Calculations on Al2BiLaO6 (space group R32, no. 155) with PBE yield an effective mass of electrons of 0.33 m_0.